InAlAsSb (space group P3m1, trigonal) by PBE -> E_f -0.23 eV per atom
VPdSi (space group P4/nmm, tetragonal) by PW91 (remark: doubtful: it includes the strain energy of another functional's geometry) -> E_f -0.11 eV per atom